Simulation summary

* Cd2Si2AsP3 [C2]: MPB, on r2SCAN+rVV10 with the gap of HSE06 least pitch of two waveguides at 1550 nm 1147 nm
* HgCdTeS [I212121]: MPB, on r2SCAN+rVV10 with the gap of HSE06 least pitch of two waveguides at 1550 nm 1180 nm
* Ag2HgSiSe4 [I-42m]: MPB, on r2SCAN+rVV10 with the gap of HSE06 least pitch of two waveguides at 1550 nm 1232 nm
* Ga3SiCN3 [Pm]: MPB, on r2SCAN with the gap of HSE06 least pitch of two waveguides at 1550 nm 1891 nm
* chalcopyrite zinc silicon arsenide: MPB, on r2SCAN with the gap of HSE06 least pitch of two waveguides at 1550 nm 1076 nm
* ScIn3S6 (scandium indium sulfide) [I4_1/amd]: MPB, on r2SCAN+rVV10 with the gap of HSE06 least pitch of two waveguides at 1550 nm 1579 nm
* Mg3ZnTe4 [P-43m]: MPB, on r2SCAN with the gap of HSE06 least pitch of two waveguides at 1550 nm 1778 nm
* Ag2CdSiSeS3 [Pc]: MPB, on r2SCAN+rVV10 with the gap of HSE06 least pitch of two waveguides at 1550 nm 1649 nm